Q: What does r2SCAN give for rhombohedral Li₇Ba₂ (R-3m)?
A: The lightness in the CIE L*a*b* color space is 90, the CIE a* is 1, the b* value is 4 and the CIELAB chroma C* is 4.

Q: What does r2SCAN+rVV10 give for triclinic C₁₅H₁₄O₅ (P-1)?
A: The Bader partial charge averaged over C sites is 0.30 e, the Bader partial charge averaged over H sites is 0.10 e and the Bader partial charge averaged over O sites is -1.19 e.

Q: What does r2SCAN give for Ba2Au3AlGe4 (P-4m2)?
A: The (ρλ)_max (worst transport axis) is 53.2 ×10⁻¹⁶ Ω m².

Task: estimate the r2SCAN result for rhombohedral Cs₂TlRh₃F₁₂ (R-3m).
Answer: electron DOS effective mass 11 m0, conduction band effective density of states N_c at room temperature 9.5e+20 cm^-3, energy offset of the second conduction band from the first 0.00 eV, hole effective mass m_h* 6.0 m0, m*_DOS,h 7.0 m0 and valence-band effective DOS at room temperature 4.7e+20 cm^-3

Task: estimate the HSE06 result for tetragonal CaSiP₂ (P4₁2₁2).
Answer: calculated bandgap energy 1.72 eV

Q: What does r2SCAN give for orthorhombic LaCo₅P₃ (Cmcm)?
A: The ω_p is 2.11 eV, the rms electron group velocity at E_F is 2.32 ×10⁵ m/s, the ρ_0λ product is 28.6 ×10⁻¹⁶ Ω m², the minimum unscreened plasma frequency is 1.76 eV, the max. plasma freq. is 2.48 eV and the electrical resistivity times electron mean free path (ρ·λ) for transport along the best axis is 21.3 ×10⁻¹⁶ Ω m².

Task: estimate the r2SCAN result for cubic ScRhPtSn (F-43m).
Answer: calculated bandgap energy 0.00 eV

Task: estimate the r2SCAN result for rhombohedral Cu₆AgZn₁₂ (R-3).
Answer: reflectivity for light of wavelength 450 nm 70 %, reflectivity for light of wavelength 550 nm 70 %, reflectivity for light of wavelength 633 nm 71 % and reflectivity for light of wavelength 650 nm 71 %

Q: What does r2SCAN give for orthorhombic TiNbCu₄ (Immm)?
A: The unscreened Drude ħω_p is 4.48 eV, the lowest bare plasma energy over all polarisations is 3.44 eV, the energy of the lowest-lying plasmon is 14.87 eV, the plasmonic figure of merit −ε′/ε″ at 633 nm is 0.12, the solar energy absorption of an opaque layer is 38 % and the T_lum (film thickness 10 nm) is 12 %.

Q: What does r2SCAN give for rhombohedral KBH₄ (R-3m)?
A: The Bader partial charge averaged over K sites is 0.86 e, the Bader partial charge averaged over B sites is 1.80 e and the Bader partial charge averaged over H sites is -0.67 e.

Task: estimate the r2SCAN result for SrF3 (P21/m).
Answer: Bader partial charge averaged over Sr sites 1.74 e and Bader partial charge averaged over F sites -0.58 e

Task: estimate the r2SCAN+rVV10 shifted to the HSE06 gap result for monoclinic Y₄N₂Te₃ (C2/m).
Answer: static refractive index n(0) 2.84, electronic dielectric constant 8.08, real refractive index (589 nm) 2.90, Δn(λ → ∞) 0.288, refractive-index anisotropy at 589 nm 0.794 and threshold energy for direct absorption of 1 per micrometer 1.14 eV

Q: What does r2SCAN give for BaLa2Si6 (P6/mmm)?
A: The real part of the dielectric function at 633 nm is -9.1 and the ε_2 at 633 nm is 11.

Task: estimate the r2SCAN+U shifted to the HSE06 gap result for V9Sb7O32 (P-1).
Answer: static refractive index n(0) 2.28, electronic dielectric constant 5.20, real refractive index (589 nm) 1.91, Δn(λ → ∞) 0.175, refractive-index anisotropy at 589 nm 1.403 and threshold energy for direct absorption of 1 per micrometer 1.53 eV

Task: estimate the r2SCAN result for tetragonal Pd₅BiSe (P4/mmm).
Answer: Bader partial charge averaged over Pd sites -0.10 e, Bader partial charge averaged over Bi sites 0.65 e and Bader partial charge averaged over Se sites -0.14 e

Q: What does r2SCAN give for tetragonal Ca₂Mg₅Zn₂Al (P4/mbm)?
A: The unscreened Drude ħω_p is 4.70 eV, the lowest bare plasma energy over all polarisations is 4.33 eV, the energy of the lowest-lying plasmon is 11.17 eV, the plasmonic figure of merit −ε′/ε″ at 633 nm is 2.0, the solar energy absorption of an opaque layer is 19 % and the T_lum (film thickness 10 nm) is 35 %.